Calculated properties

Q: What does r2SCAN ΔSCF on r2SCAN+rVV10 geometries give for a surface Mo atom (bonded to 10 Mo, and to Cl of the adsorbate; level with the adsorbate-free surface's top heavy atom; one of 4 alike) beside reacted AlMeCl2 (split into CH3Al (on Mo) and 2 × Cl (on Mo)) on bare Mo(110) (coverage 0.89 per nm²) (remark: its lab check passed, but had no case like this; other products may be lower)?
A: The Mo 3d5/2 core-level binding energy relative to E_F (calibrated against one experimental peak) is 227.74 eV, the binding energy offset of the molybdenum 3d5/2 photoemission peak from the substrate's own peak is -0.15 eV, the Mo 3d5/2 core-level shift excluding final-state screening, relative to the same line of the substrate is 0.00 eV and the core-hole screening contribution to the Mo 3d5/2 BE shift relative to the substrate signal is -0.15 eV.